First-principles data

YPdZnGe2 [I-4m2], Al substituting for Ge, 1 in 10
functional: r2SCAN
lattice constant a: 4.082 Å
lattice constant c: 10.78 Å
mean distance from the doped site to its 5 nearest neighbours: 2.462 Å
change in volume per atom: -0.064 %